formula & system & theory & remark & quadrupole coupling C_Q of ¹⁷O [MHz] & field-gradient asymmetry η \\
\hline
a-InGaZnO$_4$ (cooling rate 270 K/ps) & O atom (bonded to 1 In, 1 Ga and 1 Zn at 1.87 to 2.14 Å), non-defective cell, melt-quench realization 7 & r2SCAN & such values missed their lab check; a learned potential made the glass & 3.30 & 0.48 \\